We ran MACE-MPA-0 (machine-learned potential) on a neutral hafnium vacancy (VHf) (site 1 of 2) in rhombohedral HfAs (R3m) (28-atom supercell, Hf-rich conditions) and found that its formation energy is 2.05 eV.
When tetragonal Ga2SiTe (I-42d) is calculated with r²SCAN, the bulk modulus is 57 GPa.
We ran r²SCAN on a neutral sulfur-on-tellurium antisite defect (STe) (site 3 of 5) in trigonal MgCd5STe5 (P3m1) (36-atom supercell, elemental reference states) and found that its formation energy is -0.40 eV.
We ran HSE06 on the (10-10) surface of La3AgAl3Ge2 (P-62m) (12.6 Å film) and found that its computed band gap is 0.00 eV.
We ran HSE06 on Ag2Au6Al (Immm) (remark: doubtful: the cell and its end members may not have kept one structure) and found that its energy of mixing from Ag8Al and Au8Al in the I4/mmm structure is -37.55 meV/atom.
We ran HSE06 on a neutral lanthanum-on-magnesium antisite defect (LaMg) in cubic SrMgLaIn (F-43m) (32-atom supercell, elemental reference states) (remark: doubtful: it includes the strain energy of another functional's geometry) and found that its formation energy is 1.05 eV.
When a neutral nickel vacancy (VNi) in orthorhombic NiAg2Cu5 (Pmmm) (32-atom simulation cell) is calculated with HSE06, the density of states within about 0.4 eV of the Fermi level is 0.260 states/eV per atom.
When a (311) film of YbAl3 (about 8 Å thick, with Ga for the outermost Al) is calculated with MS-PBEl, the work function is 3.32 eV.
When a neutral cadmium vacancy (VCd) (site 2 of 4) in monoclinic Cd2STe (Cm) (32-atom simulation cell) is calculated with r²SCAN (remark: doubtful: the moment doesn't fit the electron count, so bands are partly filled on this k-mesh), the computed widest gap near the Fermi level is 0.780 eV and the computed gap between filled and empty levels is 0.000 eV.
When the (001) surface of NiAu (P4/nmm) (13.9 Å film) is calculated with r2SCAN+rVV10 (remark: doubtful), the surface energy is 1.32 J/m2.
We ran PET-OMat-S+D3(BJ) (machine-learned potential) on trigonal AlGeO3 (P-31m) and found that its volume is 11.8 Å³/atom.
When monoclinic In2Sb2TeS5 (Cm) is calculated with r2SCAN+D3(BJ), the mean distance from S to its 3 nearest neighbours is 2.636 Å and the mean distance from Te to its 3 nearest neighbours is 3.028 Å.
We ran HISS on a neutral native aluminum interstitial (Al_i) in tetragonal InAlS2 (I4/mcm) (32-atom simulation cell) and found that its density of states within about 0.4 eV of the Fermi level is 0.068 states/eV per atom.
We ran HSE06 on the (100) surface of Ga5PAs2Sb2 (I-4m2) (4.1 Å film) and found that its computed band gap is 1.50 eV.
When the (001) surface of monoclinic Fe2Co3Pt4 (C2/m) (15.0-Å-thick slab) is calculated with EV93, the density of states within about 0.2 eV of the Fermi level is 0.865 states/eV per atom, the spin polarisation near the Fermi level is -59.76 % and the largest spin moment on one atom is 3.001 μB.
We ran MS-B86bl on orthorhombic HfZr2Ni3Ga3 (Amm2) (remark: doubtful: it includes the strain energy of another functional's geometry) and found that its formation energy is -0.71 eV/atom.